Calculated properties

Calculations on a Ga atom (neighbours O at 1.84, 1.90 and 1.91 Å; H at 1.62 Å; nearest metal Ga at 2.86 Å; 1.62 Å from the defect) at an O vacancy holding one H (charge 0; as H on metal; the missing O was bonded to 2 Ga and 1 Zn; nearest metals Ga at 1.7 Å, Ga at 1.9 Å, Zn at 2.0 Å, Zn at 3.1 Å and Ga at 3.3 Å) in gallium zinc oxide (amorphous, 2 Ga per 1 Zn) with HSE06 on r2SCAN geometries (remark: not checked against measurements; a learned potential made the glass; it may ionize in a larger cell; this method's Ga and In couplings were 30 to 70% too small in two measured radicals; the isotropic part lacks core polarization; this form is never the stable one in HSE06) yield an A_iso(⁶⁹Ga) of -96.0 MHz, a ⁶⁹Ga principal hyperfine coupling (smallest in magnitude) of -77.0 MHz, a ⁶⁹Ga hyperfine tensor eigenvalue of second-largest magnitude of -105 MHz and a ⁶⁹Ga HFC tensor principal value of greatest magnitude of -107 MHz.
Calculations on a Ga atom (neighbours O at 1.86, 1.87, 1.88 and 1.89 Å; nearest metal Ga at 3.10 Å; 4.35 Å from the defect) at an O vacancy with one H 3.7 Å away (charge 0; as H on metal; the missing O was bonded to 2 In and 1 Ga; the metals nearest to the vacant site are In at 2.0 Å, Zn at 2.2 Å, Zn at 2.6 Å, Zn at 2.7 Å and Ga at 2.9 Å) in amorphous InGaZnO4 (cooled at 270 K/ps) with LAK on r2SCAN geometries (remark: not checked against measurements; a learned potential made the glass; it may ionize in a larger cell; the isotropic part lacks core polarization) yield an A_iso(⁶⁹Ga) of 42.8 MHz, a ⁶⁹Ga principal hyperfine coupling (smallest in magnitude) of 41.5 MHz, a ⁶⁹Ga hyperfine tensor eigenvalue of second-largest magnitude of 41.7 MHz and a ⁶⁹Ga HFC tensor principal value of greatest magnitude of 45.1 MHz.
Calculations on a Ga atom (neighbours O at 1.83, 1.86 and 1.92 Å; H at 1.59 Å; nearest metal Zn at 3.02 Å; 1.59 Å from the defect) at an O vacancy holding one H (charge 0; as H on metal; the missing O was bonded to 2 Ga and 2 Zn; nearest metals Ga at 1.8 Å, Ga at 2.1 Å, Zn at 2.5 Å, Zn at 2.9 Å and Zn at 2.9 Å) in non-crystalline In–Ga–Zn oxide with [In]:[Ga]:[Zn] = 1:3:6 with LAK on r2SCAN geometries (remark: not checked against measurements; a learned potential made the glass; the isotropic part lacks core polarization; this form is never the stable one in HSE06) yield an A_iso(⁶⁹Ga) of 209 MHz, a ⁶⁹Ga principal hyperfine coupling (smallest in magnitude) of 200 MHz, a ⁶⁹Ga hyperfine tensor eigenvalue of second-largest magnitude of 200 MHz and a ⁶⁹Ga HFC tensor principal value of greatest magnitude of 229 MHz.